DFT results

* CsRbAu2O2 in Immm: MACE-MPA-0 (machine-learned potential) bulk modulus 25 GPa
* MnFeHfSi2(100) surface in I-4m2, 5.5 Å film: DFT (PBEsol) work function 4.5 eV